First-principles data

crystal & space group & functional & computed largest Eg near the Fermi energy [eV] & computed energy gap between occupied and unoccupied states [eV] & measured \\
\hline
Pb5Ge3O11 (PGO) & P3 & DD-r2SCANH & 4.311 & 4.311 & band gap 3.2 eV (single crystal, approximate) \\